formula, symmetry, theory, remark, energy of mixing from ZrTi2 and ZrNb2 in the P-6m2 structure [meV/atom]
Zr2Ti3Nb, P-6m2, PBEsol, doubtful: the cell and its end members may not have kept one structure, 15.54
ZrTiNb, P-6m2, optB88-vdW, doubtful: it includes the strain energy of another functional's geometry, 27.36